r²SCAN+rVV10 predicts that an isolated Kr atom on a suspended pristine bilayer of hexagonal SiO2 (sitting at its minimum in the opening) has a widening of the opening (mean in-plane move of the nearest O atoms away from the guest) of 0.03 Å and a widening of the opening (mean in-plane move of the nearest Si atoms away from the guest) of 0.02 Å.
r²SCAN+rVV10 predicts that a lone Ar atom on a substrate-free monolayer of hexagonal BN with one vacant B site (activated complex for permeation) has a widening of the opening (mean in-plane move of the nearest B atoms away from the guest) of 0.07 Å.